Computed values

## dissociation step *CH$_{3}$C(CH)N → *CH$_{3}$CN + *CH on the (110) facet of W
optB88-vdW//rev-vdW-DF2 results
remark: the same calculation in rev-vdW-DF2 missed its lab check
E$_{a}$ from the adsorbed reactant: 0.73 eV

## C2H6 adsorbed on fluorinated monoclinic HfO2(-111), with 18.3 F per nm², coverage 0.76 per nm², intact
r2SCAN+rVV10 results
remark: not checked against measurements; the surface is metastable, as it has a lower form
electronic adsorption energy ΔE$_{ads}$, exothermic negative: -0.27 eV

## gas-phase reaction ZnCl(NEtMe) → Zn(NEtMe) + Cl
a collision-limit estimate on ωB97M-V//PBE0-D3(BJ) results
remark: not checked against measurements
upper-limit estimate of log10(k$_{∞}$ / s⁻¹) at T = 200 °C: -33.0
upper-limit estimate of log10(k$_{∞}$ / s⁻¹) at T = 300 °C: -24.2
upper-limit estimate of log10(k$_{∞}$ / s⁻¹) at T = 400 °C: -18.1

## F interstitial in amorphous In-Ga-Zn-O (In:Ga:Zn = 2:1:3), at a site where it rests at charge -1 as a fluoride ion, with F bonded to Zn at 2.06 Å, In at 2.19 Å, Zn at 2.44 Å, In at 2.54 Å, Fermi level at the conduction band minimum, against ½F2
HISS results
remark: a learned potential made the glass; not checked against measurements; one site in one model
defect formation energy, q = -1: -3.60 eV

## an adatom of Li on free-standing monolayer InSe
HSE06 results
most stable charge state for E$_{F}$ at midgap: 1 e
most positive stable charge state: 1 e
lower limit of the stable charge-state range: 0.00 e

## gaseous NiCp2, at 10 Pa with 100 Pa N$_{2}$ as the bath gas
unimolecular rate theory on ωB97M(2)//PBE0-D3(BJ) results
remark: the same calculation in ωB97M-V missed its lab check on main-group rates
log10 of the upper limit to the total single-step unimolecular decomposition rate in s⁻¹ at 100 °C: -30.6
log10 of the upper limit to the total single-step unimolecular decomposition rate in s⁻¹ at 200 °C: -19.8
log10 of the upper limit to the total single-step unimolecular decomposition rate in s⁻¹ at 300 °C: -12.8
log10 of the upper limit to the total single-step unimolecular decomposition rate in s⁻¹ at 400 °C: -7.9
temperature giving an upper bound of 0.01 s⁻¹ on the total first-order rate constant for one-step unimolecular decomposition: 580 °C

## α-quartz SiO2 (P3221), interstitial F next to interstitial H, charge -1, spin 1/2, about C1 symmetry, nucleus: O with 2 Si at 1.61 Å, 2.31 Å from the atom with the most spin
r2SCAN on HSE06 geometries results
remark: this charge is never the stable one; in a test radical the isotropic part was over 25% off the all-electron value
¹⁷O hyperfine coupling (A$_{xx}$ + A$_{yy}$ + A$_{zz}$)/3: -34.4 MHz
b(¹⁷O) in A∥ = a + 2b: -5.10 MHz

## cubic SiC (F$\bar{4}$3m), oxygen on a silicon site at an antiphase domain boundary lying on (110), laterally displaced from the ideal structure, net charge 0 e (e > 0)
r²SCAN results
nearest-neighbour distance of O at the site closest to the fault plane: 1.511 angstrom
shortest interatomic distance to O at a site far from the fault: 1.554 angstrom
defect relaxation volume away from the fault, in the bulk-like region: 1.2 Å3